First-principles data

monoclinic Zn2HgSSe2 (010) surface (Cm, #8), film thickness 8.0 Å; Stillinger-Weber (force field); surface energy σ 0.83 J/m2
Ta2Nb4CN5 (P-6m2); SCAN+rVV10; mean density of states in a window of roughly ±0.4 eV centred on E_F 0.279 states/eV per atom
tetragonal Sn3FeCa (I4mm, #107); hybrid DFT (HSE06); calculated E_gap 0.00 eV
monoclinic Ti2MnS4 (C2/m, #12); DFT (PBEsol); lowest zone-center optical phonon frequency (negative if imaginary) 153.6 1/cm
TaNb2Al9 (C2/m), (100) surface, 8.5 Å film; optB88-vdW; calculated E_gap 0.00 eV
monoclinic Cs2NH5 (Cm, #8); mBJ; calculated maximum bandgap in the neighbourhood of the Fermi energy 5.251 eV; calculated ε(lowest unoccupied) − ε(highest occupied) 5.251 eV
CrPd4 (I4/m), (001) surface, 5.8 Å film; DFT (PBEsol) (remark: not the ground state); net magnetization 0.65 μB/atom
rhombohedral IrKS2 (11-20) surface (R3m, #160), film thickness 9.2 Å; r2SCAN+SOC (remark: doubtful: it includes the strain energy of another functional's geometry); surface energy σ 0.93 J/m2
tetragonal Ta8Sc (I4/mmm, #139); PET-OMAD-S (machine-learned potential); mean atomic volume 18.0 Å³/atom
KMnCO3F (P-6c2), neutral O vacancy, 42-atom cell; DFT (PBEsol) (remark: not the ground state); M_tot per cell 30 μ_B; maximum atom-resolved spin moment 4.248 μ_B
tetragonal Al2GaFe3 (P4/mmm, #123); DFT (r2SCAN) (remark: doubtful); mean density of states in a window of roughly ±0.4 eV centred on E_F 0.904 states/eV per atom; maximum atom-resolved spin moment 1.889 μ_B
monoclinic AlGa2BAs4 (Cm, #8), sulfur at the arsenic position (SAs) (site 1 of 4), substituted fraction x = 1/36; hybrid DFT (HSE06); calculated maximum bandgap in the neighbourhood of the Fermi energy 1.272 eV; calculated ε(lowest unoccupied) − ε(highest occupied) 0.000 eV
Pt2AgSe4 (I41/amd), Pd substituting for Pt, 1 in 8; DFT (r2SCAN); mean density of states in a window of roughly ±0.4 eV centred on E_F 0.456 states/eV per atom
trigonal Cs2SiH6 (P-3m1, #164), neutral native cesium interstitial (Cs_i), calculated in a cell of 54 atoms; WC; calculated maximum bandgap in the neighbourhood of the Fermi energy 1.825 eV; calculated ε(lowest unoccupied) − ε(highest occupied) 0.000 eV
monoclinic Mn3K2S4 (P2/c, #13), neutral potassium vacancy (VK) (site 2 of 2), calculated in a cell of 36 atoms; DFT (PBEsol) (remark: not the ground state); M_tot per cell 59 μ_B; maximum atom-resolved spin moment 4.170 μ_B
cubic SnRh3 (Pm-3m, #221); hybrid DFT (HSE06); mean density of states in a window of roughly ±0.4 eV centred on E_F 0.563 states/eV per atom